Computed values

crystal; symmetry; theory; result
LaAu₂Zn₃; P6/mmm, No. 191; r²SCAN; "nearest neighbours (Au–Zn) 2.72 Å; nearest neighbours (La–Au) 3.16 Å"
SrZn₃; Pnma, No. 62; r²SCAN; "nearest neighbours (Zn–Zn) 2.52 Å; nearest neighbours (Sr–Zn) 3.19 Å"
MgFeAlCr₃O₈; P1, No. 1; r2SCAN+U; "nearest neighbours (Al–O) 1.92 Å; nearest neighbours (Mg–O) 1.95 Å; nearest neighbours (Cr–O) 1.98 Å; nearest neighbours (Fe–O) 1.99 Å"
K₂CeNb₅O₁₅; P4/mbm, No. 127; r2SCAN+U; "nearest neighbours (Nb–O) 1.90 Å; nearest neighbours (Ce–O) 2.62 Å; nearest neighbours (K–O) 2.81 Å"
Na₃Mg₂H₇; I4/mmm, No. 139; r²SCAN; "nearest neighbours (Mg–H) 1.90 Å; nearest neighbours (Na–H) 2.24 Å"
C₁₂H₁₈N₄Se₂; C2/c, No. 15; r2SCAN+rVV10; "nearest neighbours (C–H) 1.08 Å; nearest neighbours (C–N) 1.36 Å; nearest neighbours (C–Se) 1.84 Å"
Sc2MnZn3; P63/mmc; r²SCAN; "nearest neighbours (Zn–Zn) 2.58 Å; nearest neighbours (Mn–Zn) 2.62 Å; nearest neighbours (Sc–Zn) 3.04 Å"
Gd3Cu2Ge4; C2/m; r²SCAN; "nearest neighbours (Cu–Ge) 2.32 Å; nearest neighbours (Gd–Cu) 3.05 Å; nearest neighbours (Gd–Ge) 3.08 Å"
Rb2BiPuTe4; P2/m; r2SCAN+rVV10; "nearest neighbours (Pu–Te) 3.16 Å; nearest neighbours (Bi–Te) 3.17 Å; nearest neighbours (Rb–Te) 3.63 Å"
CsAlH₂; Cmcm, No. 63; r²SCAN; "nearest neighbours (Al–H) 1.67 Å; nearest neighbours (Cs–H) 3.02 Å"
C₂₀H₂₆N₁₀O₁₄; P1̄, No. 2; r2SCAN+rVV10; "nearest neighbours (H–N) 1.02 Å; nearest neighbours (C–H) 1.08 Å; nearest neighbours (O–N) 1.22 Å; nearest neighbours (C–O) 1.24 Å; nearest neighbours (C–C) 1.37 Å"
Rb₂PuI₄Br₂; C2/m, No. 12; r2SCAN+U; "nearest neighbours (Pu–Br) 2.75 Å; nearest neighbours (Pu–I) 3.01 Å; nearest neighbours (Rb–Br) 3.49 Å"
SnB₅O₇F₃; Cmc2₁, No. 36; r²SCAN; "nearest neighbours (B–O) 1.36 Å; nearest neighbours (B–F) 1.41 Å; nearest neighbours (Sn–F) 2.34 Å"
NiIrSi; Pnma; r²SCAN; "nearest neighbours (Ni–Si) 2.38 Å; nearest neighbours (Ir–Si) 2.40 Å"
Ti₂GaSi; P2₁/m, No. 11; r²SCAN; "nearest neighbours (Ga–Si) 2.45 Å; nearest neighbours (Ti–Si) 2.58 Å"
Rb₂RhU₃O₁₂; R3̄m, No. 166; r²SCAN; "nearest neighbours (Rh–O) 1.96 Å; nearest neighbours (U–O) 1.99 Å; nearest neighbours (Rb–O) 3.36 Å"
Ba₃Fe₂GaO₉; P3̄m1, No. 164; r2SCAN+U; "nearest neighbours (Fe–O) 1.93 Å; nearest neighbours (Ga–O) 2.02 Å; nearest neighbours (Ba–O) 2.79 Å"
Ra₂NpS₆; P4₂/nmc, No. 137; r2SCAN+rVV10; "nearest neighbours (S–S) 2.07 Å; nearest neighbours (Np–S) 2.78 Å; nearest neighbours (Ra–S) 3.29 Å"
WMn4Ir; F-43m; r²SCAN; "nearest neighbours (Mn–Mn) 2.36 Å; nearest neighbours (Mn–Ir) 2.78 Å; nearest neighbours (W–Mn) 2.79 Å"
ScAgAl; P6̄2m, No. 189; r²SCAN; "nearest neighbours (Ag–Al) 2.66 Å; nearest neighbours (Sc–Ag) 2.88 Å"
K₅AmO₆; C2/m, No. 12; r²SCAN; "nearest neighbours (Am–O) 2.00 Å; nearest neighbours (K–O) 2.62 Å"
Mg₂Ru₂Ga; P4/mbm, No. 127; r²SCAN; "nearest neighbours (Ru–Ru) 2.42 Å; nearest neighbours (Ru–Ga) 2.46 Å; nearest neighbours (Mg–Ru) 2.75 Å"
Tl₂MoI₂Cl₄; C2/m, No. 12; r2SCAN+U+rVV10; "nearest neighbours (Mo–Cl) 2.38 Å; nearest neighbours (Mo–I) 2.80 Å; nearest neighbours (Tl–Cl) 3.37 Å"
Sc₃Zr₄Ti; Pmm2, No. 25; r²SCAN; "nearest neighbours (Sc–Ti) 2.86 Å; nearest neighbours (Zr–Ti) 2.89 Å; nearest neighbours (Sc–Sc) 2.91 Å; nearest neighbours (Sc–Zr) 3.03 Å"